Simulation summary

hybrid DFT (HSE06) gives oxygen-site fluorine paired with germanium-site yttrium (F_O–Y_Ge) in hexagonal germania (charge -1, spin 1/2, about C1 symmetry, nucleus: Ge with 3 O at 1.77 to 1.79 Å, with the most spin) (remark: this charge is never the stable one) a quadrupole coupling eQVzz/h of ⁷³Ge of 22.8 MHz, a field-gradient asymmetry η of 0.81, a net spin on the atom (in its Voronoi cell) of 0.471 electrons, a net s spin on the atom (in its PAW sphere) of 0.180 electrons, a net p spin on the atom (in its PAW sphere) of 0.144 electrons and a net d spin on the atom (in its PAW sphere) of 0.011 electrons.